Task: estimate the r²SCAN+U shifted to the HSE06 gap result for sodium uranate(V) (R3c, no. 161).
Answer: direct absorption onset at α = 1 μm⁻¹ 4.94 eV, theoretical onset energy in excess of the band gap Eg 1.14 eV, direct absorption onset at α = 10 μm⁻¹ 5.22 eV, α_direct at λ = 589 nm 0.00 per μm and η_max of an ideal 0.5 μm thick solar cell (direct transitions only) 0.0 %

Q: What does r²SCAN+U+rVV10 shifted to the HSE06 gap give for FeAl2Br8 (C2/m)?
A: The direct absorption onset at α = 1 μm⁻¹ is 4.10 eV, the theoretical onset energy in excess of the band gap Eg is 0.11 eV, the direct absorption onset at α = 10 μm⁻¹ is 4.81 eV, the α_direct at λ = 589 nm is 0.00 per μm and the η_max of an ideal 0.5 μm thick solar cell (direct transitions only) is 0.0 %.